Computed values

When a (010) slab of monoclinic ordered NaBiS1.5Te0.5 (Cm) (slab thickness = 10.4 Å) is calculated with RPBE, the electron affinity χ is 3.62 eV.
Measurements on SiO2 (amorphous) find an electron affinity of 0.9 eV (300 K, approximate). We ran DFT (PBEsol) on the (001) surface of stishovite (SiO2) (P42/mnm) (6.7 Å film) and found that its electron affinity χ is 4.48 eV.
We ran PBE+D3(BJ) on a (100) slab of orthorhombic Ga2BAsSb2 (Imm2) (slab thickness = 4.0 Å) and found that its electron affinity χ is 3.90 eV.
When a sheet of Ga2SeS (P3m1) (4 layers) is calculated with DFT-LDA (remark: doubtful), the electron affinity χ is 4.84 eV.